{"compound": "indium gallium aluminum arsenide (In₂Ga₂Al₃As₇)", "space_group": "R3m, no. 160", "method": "GFN1-xTB (tight binding)", "volume [Å³/atom]": 23.3}
{"compound": "KRbMg2Sb2", "space_group": "P4mm", "method": "PET-OMAD-S (machine-learned potential)", "volume [Å³/atom]": 32.1}